Computed values

HSE06 on r2SCAN geometries run on low-density a-InGaZnO₄ (ρ = 5.24 g/cm³), O atom (bonded to 2 In and 1 Zn at 1.85 to 2.10 Å), defect-free quenched configuration #3 (remark: such values missed their lab check; a learned potential made the glass) finished: NQCC C_Q for ¹⁷O = 5.10 MHz